First-principles data

L12 LaSn3, spin-orbit: if heavy by Eliashberg theory (on r2SCAN's linear response, with PBEsol's spin-orbit correction) => coherence length without defects in r2SCAN, with any correction for spin-orbit coupling 85 nm, spread of the superconducting gap over the Fermi surface in r2SCAN, with any correction for spin-orbit coupling 24 %, product of λ and the phonons' mean square energy in r2SCAN, with any correction for spin-orbit coupling 89 meV²
LuIrSi3 (I4mm), spin-orbit: if heavy by Eliashberg theory (on r2SCAN's linear response, with PBEsol's spin-orbit correction) => coherence length without defects in r2SCAN, with any correction for spin-orbit coupling 1090 nm, product of λ and the phonons' mean square energy in r2SCAN, with any correction for spin-orbit coupling 281 meV²
CaPb5 (P-3m1), spin-orbit: if heavy by Eliashberg theory (on r2SCAN's linear response, with PBEsol's spin-orbit correction) => coherence length without defects in r2SCAN, with any correction for spin-orbit coupling 38 nm, spread of the superconducting gap over the Fermi surface in r2SCAN, with any correction for spin-orbit coupling 14 %, product of λ and the phonons' mean square energy in r2SCAN, with any correction for spin-orbit coupling 49 meV²
Pt3Te (I4/mmm), spin-orbit: if heavy by Eliashberg theory (on r2SCAN's linear response, with PBEsol's spin-orbit correction) => coherence length without defects in r2SCAN, with any correction for spin-orbit coupling 660 nm, product of λ and the phonons' mean square energy in r2SCAN, with any correction for spin-orbit coupling 63 meV²
Mg2HfB6 (P6/mmm), spin-orbit: if heavy by Eliashberg theory (on r2SCAN's linear response, with PBEsol's spin-orbit correction) => coherence length without defects in r2SCAN, with any correction for spin-orbit coupling 491 nm, spread of the superconducting gap over the Fermi surface in r2SCAN, with any correction for spin-orbit coupling 472 %, product of λ and the phonons' mean square energy in r2SCAN, with any correction for spin-orbit coupling 1611 meV²
WH2 (P63mc), spin-orbit: if heavy by Eliashberg theory (on r2SCAN's linear response, with PBEsol's spin-orbit correction) => coherence length without defects in r2SCAN, with any correction for spin-orbit coupling 330 nm, spread of the superconducting gap over the Fermi surface in r2SCAN, with any correction for spin-orbit coupling 20 %, product of λ and the phonons' mean square energy in r2SCAN, with any correction for spin-orbit coupling 1374 meV²
TaNb2Sn (Ama2), spin-orbit: if heavy by Eliashberg theory (on r2SCAN's linear response, with PBEsol's spin-orbit correction) => coherence length without defects in r2SCAN, with any correction for spin-orbit coupling 7 nm, spread of the superconducting gap over the Fermi surface in r2SCAN, with any correction for spin-orbit coupling 36 %, product of λ and the phonons' mean square energy in r2SCAN, with any correction for spin-orbit coupling 349 meV²
TaNb3C4 (Cmmm), spin-orbit: if heavy by Eliashberg theory (on r2SCAN's linear response, with PBEsol's spin-orbit correction) => coherence length without defects in r2SCAN, with any correction for spin-orbit coupling 38 nm, spread of the superconducting gap over the Fermi surface in r2SCAN, with any correction for spin-orbit coupling 27 %, product of λ and the phonons' mean square energy in r2SCAN, with any correction for spin-orbit coupling 1295 meV²